Computed values

YMn4Si2 (space group Cmmm), neutral Si-on-Mn antisite (6-fold site), 28-atom cell / DFT-r2SCAN (remark: doubtful: the cells may be in different spin or electronic states, so their differences needn't come from the stated change) / average outward relaxation of the first-neighbor shell around the defect: 0.069 Å / largest displacement magnitude among host-lattice atoms: 0.126 Å
scandium aluminate perovskite, strontium replacing scandium (Sr(Sc)), 1-in-8 replacement / r²SCAN+rVV10 / total magnetic moment per cell: 1 μ_B / maximum site-projected spin moment: 0.156 μ_B
Mo10Zr10B2C13 (space group P-1), short dopant–dopant distance / DFT (LDA) / average DOS within approximately ±0.4 eV of the Fermi level: 0.452 states/eV per atom
La6GeTe3S2 (space group C2/m) / DFT-r2SCAN / a-axis lattice constant: 7.571 Å / length of lattice vector b: 13.11 Å / unit-cell parameter c: 7.854 Å / volumetric mass density: 6.087 g cm⁻³ / mean distance to the closest neighbouring atom: 3.066 Å / angle β between the conventional lattice vectors a and c: 108.7 °
Mg2Ca6O (space group Fm-3m), chlorine replacing oxygen (Cl(O)), 1-in-4 replacement / DFT-PBEsol / substitution energy: 2.75 eV
MgLaIrSi2 (space group I-4m2), (100) surface, 8.2 Å film / HSE03 / average DOS within approximately ±0.2 eV of the Fermi level: 0.552 states/eV per atom
ZrHfCSb (space group P63mc) / v2-sregTM / average DOS within approximately ±0.4 eV of the Fermi level: 0.457 states/eV per atom
Al2Co3Mo3 (space group R32) / EAM (force field) / B_0: 139 GPa
TaCrCa2O6 (space group C2/m), neutral calcium vacancy defect (Vac(Ca)), calculated in a cell of 40 atoms / DFT-r2SCAN (remark: not the ground state) / average outward relaxation of the first-neighbor shell around the defect: 0.163 Å / largest displacement magnitude among host-lattice atoms: 0.171 Å
TiTl2LiCl6 (10-10) (space group P-3m1), film thickness 5.9 Å / DFT-r2SCAN / electron affinity χ: 3.89 eV
Pd4Bi4TeSe3 (space group R3) / SCAN / calculated bandgap: 0.00 eV
In3AlAs2Sb2 (space group P3m1), (11-20) surface, 10.9 Å film / HISS+SOC / electron affinity χ: 3.72 eV
NiYP (space group P63/mmc), neutral carbon at an interstitial site (C(i)), calculated in a cell of 36 atoms / PBEsol+DMFT / highest long-lived on-site d-electron moment in the paramagnetic (PM) phase: 0.085 μ_B / max. instantaneous d moment: 1.056 μ_B
Zr5Pb3 (space group P63/mcm), Hf substituting for Zr (8-fold site), 1 in 20 / DFT-r2SCAN / a-axis lattice constant: 8.618 Å / unit-cell parameter c: 5.865 Å / mean dopant–neighbour distance over the 8 closest atoms: 3.006 Å / ΔV_atom/V_atom: -0.178 %
Cd2SnZn2Te5 (space group Cm), neutral Te vacancy (next to 2 Zn), 30-atom cell, from the pure elements / BLYP (remark: doubtful: it includes the strain energy of another functional's geometry) / formation enthalpy: 0.25 eV
Cd3Pb4S5Te2 (space group P1), neutral tellurium-on-lead antisite (Te(Pb)) (site 2 of 4), 28-atom supercell, elemental reference states / DFT (LDA) (remark: doubtful: it includes the strain energy of another functional's geometry) / formation enthalpy: 1.38 eV
NiTiHfSi3 (010) (space group Amm2), film thickness 5.6 Å / mBEEF (remark: doubtful: it includes the strain energy of another functional's geometry) / surface energy γ: 1.91 J/m²
NiCoCaGe2 (100) (space group I-4m2), film thickness 4.0 Å / optB88-vdW / average DOS within approximately ±0.2 eV of the Fermi level: 0.702 states/eV per atom / maximum site-projected spin moment: 0.001 μ_B
Sn2HfS3Se3, neutral tin-on-selenium antisite (Sn(Se)) (next to 2 Hf and 1 Sn) in a sheet, calculated in a cell of 27 atoms / DFT-PBEsol (remark: doubtful) / ionization potential: 5.42 eV
Zn2CdS2Se (11-20) (space group R3m), film thickness 9.8 Å / DFT-PBEsol / electron affinity χ: 3.98 eV
TaGeSb (space group P4/nmm) / DFT-PBEsol / C33: 291.6 GPa / C44: 89.76 GPa / Poisson's ratio (Voigt–Reuss–Hill average): 0.238 / isotropic aggregate V_P: 4.832 km s⁻¹ / v_t (polycrystal): 2.833 km s⁻¹ / Debye temperature from elastic wave velocities: 352.3 K
AgPt3O6 (space group Cmmm) / OFR2 (remark: doubtful) / average DOS within approximately ±0.4 eV of the Fermi level: 0.380 states/eV per atom
Ir5Ti (010) (space group Cmmm), film thickness 11.6 Å / DFT-r2SCAN / mean distance to the closest neighbouring atom: 2.645 Å / distance between the top and bottom atomic planes of the slab: 9.474 Å / min. internuclear distance: 2.600 Å
BaPb3 (space group R-3m), (0001) surface, 14.3 Å film / DFT-r2SCAN / surface energy γ: 0.38 J/m²
V2CrGaO6 (space group R3) / DFT-HSE06 / calculated energy gap between occupied and unoccupied states: 2.539 eV / maximum site-projected spin moment: 2.544 μ_B
chalcopyrite zinc tin arsenide, cobalt replacing zinc (Co(Zn)), 1-in-10 replacement / DFT-PBEsol (remark: doubtful: the moment doesn't fit the electron count, so bands are partly filled on this k-mesh) / total magnetic moment per cell: 1.5 μ_B / maximum site-projected spin moment: 1.051 μ_B
MnCo2Ga3 (space group P4/mmm), (110) surface, 7.8 Å film / PBEsol+DMFT / highest long-lived on-site d-electron moment in the paramagnetic (PM) phase: 3.152 μ_B / max. instantaneous d moment: 3.386 μ_B
NpNaCO5 (space group Pmn21) / PBEsol+SOC (remark: doubtful: the moment doesn't fit the electron count, so bands are partly filled on this k-mesh) / maximum site-projected spin moment: 1.753 μ_B / magnitude of the largest atomic orbital magnetic moment: 1.794 μ_B
PdCo4Se8 (space group I-4m2), neutral cobalt vacancy defect (Vac(Co)), calculated in a cell of 26 atoms / HSE12s / average DOS within approximately ±0.4 eV of the Fermi level: 0.327 states/eV per atom
Zn2Cu2La (space group I4/mmm), neutral zinc-on-lanthanum antisite (Zn(La)), calculated in a cell of 25 atoms / DFT-r2SCAN / average outward relaxation of the first-neighbor shell around the defect: -0.043 Å / largest displacement magnitude among host-lattice atoms: 0.211 Å
Zn7Au4Ca3 (space group P-1), neutral zinc-on-gold antisite (Zn(Au)) (5-fold site), calculated in a cell of 28 atoms / rev-vdW-DF2 / average DOS within approximately ±0.4 eV of the Fermi level: 0.412 states/eV per atom
In2BSb3 (100) (space group I-4m2), film thickness 4.2 Å / DFT-PBEsol / ionization potential: 4.19 eV